DFT-PBEsol gives Cu1 S1 Te2 in Cm, #8 (remark: without LO-TO splitting) a highest zone-center phonon of 286 cm-1.